Computed values

- free-standing Janus WSSe ML (2H) containing W at one S site: dielectric-dependent range-separated hybrid r2SCAN (remark: such values missed their lab check) E(0/−) - E_VBM 2.09 eV, E_CBM - E(0/−) 0.68 eV, defect level ε(0/-1) with respect to the vacuum level -4.03 eV
- single W adatom on the W_0.75Ta_0.25 surface alloy on W(110) (alloyed in the top layer only): transition-state theory on r2SCAN+rVV10 (remark: not checked against measurements; the added element's arrangement is assumed) hopping rate per path in the easiest direction at 25 °C 1.3e-15 s⁻¹, hopping rate per path in the easiest direction at 100 °C 3.9e-10 s⁻¹, hopping rate per path in the easiest direction at 250 °C 0.00067 s⁻¹, hopping rate per path in the easiest direction at 400 °C 1.9 s⁻¹
- amorphous TiO2 with 4.1 OH per nm², carrying the product of O-H* + MoO2Cl2 → O-MoO2Cl* + HCl, reaction MoO2Cl* + H2 → MoHO2* + HCl, 1.46 nm² cell: rev-vdW-DF2//r2SCAN+rVV10 (remark: not checked against measurements; one patch of a glass that a learned potential made; the precursor's own reaction is doubtful) surface reaction barrier starting from the adsorbed state 1.27 eV, energy of the transition state with respect to the separated reactants 1.23 eV, final-state energy with products adsorbed, relative to reactants at infinite separation 0.76 eV, reaction energy from the separated reactants to the separated products 1.14 eV, product desorption energy 0.38 eV
- amorphous Al2O3 with 7.2 OH per nm², reaction O-H* + MoCp2H2 → O-MoH2(C5H5)* + CpH (MoCp2H2 = bis(cyclopentadienyl)dihydridomolybdenum) at a full inhibitor layer of acetic acid (bound by AcOH + OH* → C2H3O2* + H2O; 5.4 per nm²), less one molecule per cell,, 1.11 nm² cell, gas at 10 Pa: transition-state theory on optB88-vdW//r2SCAN+rVV10 (remark: not checked against measurements; a higher saddle may lie on the way; an unconfirmed saddle; one patch of a glass that a learned potential made; the reference layer relaxed to a lower form; the separated products may be too high; the slab has a lower form; with estimated vibrations) log10 of the net rate per site in s⁻¹ at 150 °C, ignoring competing reactions -34.5, log10 of the net rate per site in s⁻¹ at 250 °C, ignoring competing reactions -28.1, log10 of the net rate per site in s⁻¹ at 350 °C, ignoring competing reactions -23.7